Simulation summary

r2SCAN+rVV10 predicts that ZnIn2Se2S2 (space group C2) has a pressure coefficient of the highest-frequency mode of 6.6 cm-1/GPa, a −∂ln ν/∂ln V for the topmost phonon mode of 0.84, a lowest mode Grüneisen parameter γi, excluding modes below 50 cm-1 of -0.2 and a K of 40 GPa.
HSE06 + SOC gives holes in the valence band of NaZnF3 (sodium trifluorozincate) (space group Pnma) a Seebeck coefficient α for a doping density of 1e+18/cm³ at 600 K of 802 uV/K, a Seebeck coefficient α for a doping density of 1e+19/cm³ at 600 K of 604 uV/K, a Seebeck coefficient α for a doping density of 1e+20/cm³ at 600 K of 406 uV/K and a Seebeck coefficient α for a doping density of 1e+21/cm³ at 600 K of 208 uV/K.